Calculated properties

## interstitial H in the Σ9 (221)[1-10] symmetric tilt GB of CsCl-structure RuAl, 1 solute atom per 0.80 nm²
RPBE results
remark: not checked against measurements
E_seg,min (bulk interstitial reference in RuAl, negative = bound): -0.39 eV

## interstitial F at the coincidence interface of RuAl(110) with N-terminated TiN(111), most stable interstitial site, one solute atom per 1.64 nm², matched at 13:21 surface cells, rotated by 11.3°, TiN strained by 1.7% and -1.2%
r²SCAN results
remark: not checked against measurements; an idealized interface, with no sites tried inside the TiN; a lower, rearranged form isn't counted
E_segr vs interstitial solute in bulk RuAl (<0 = bound): -1.70 eV